Simulation summary

## Si(100)-(2×1):H with one H on each dimer atom, etch step (*Si)2(*SiH)SiF + HCl(g) → (*Si)2SiClF + *SiH2 (HCl breaking the Si-Si dimer bond), simulation cell with a 1.18 nm² cross-section parallel to the surface
r²SCAN+rVV10 results
Si-Cl distance at the transition state (a bond that the reaction forms): 3.04 Å
Si-H distance at the transition state (a bond that the reaction forms): 1.72 Å
Cl-H distance at the transition state (a bond that the reaction breaks): 1.85 Å
Si-Si distance at the transition state (a bond that the reaction breaks): 2.92 Å
lower bound on the transition state's imaginary frequency: 634 cm-1